Simulation summary

HgF2·H2O [P4/nmm, no. 129]; r2SCAN+rVV10; density: 7.09 g/cm³; cohesive energy: 3.00 eV/atom
As6O4Se5 [Pmn21]; HSE06; calculated least direct gap: 2.59 eV; calculated band gap with spin-orbit coupling: 2.47 eV
alpha-diplatinum silicide, (101) face; r2SCAN; surface energy: 1.40 J/m²
Sb2AsSe [Cm, no. 8]; r2SCAN+D4; volume: 26.1 Å³ per atom